{"compound": "polar orthorhombic hafnium(IV) oxide", "space_group": "#29", "system": "pair made of a lanthanum dopant on a hafnium site and a zirconium dopant on a hafnium site, charge 0, spin 1/2, about C1 symmetry, nucleus: Hf with 7 O at 2.02 to 2.25 Å, 2.1 Å from the atom with the most spin", "method": "DD-PBE0 on HSE06 geometries", "remark": "a lower, rearranged state exists; the electron may be partly the host's own; the isotropic part lacks core polarization", "isotropic ¹⁷⁷Hf hyperfine coupling a [MHz]": -23.9, "axial ¹⁷⁷Hf hyperfine coupling b (A∥ = a + 2b) [MHz]": -0.86}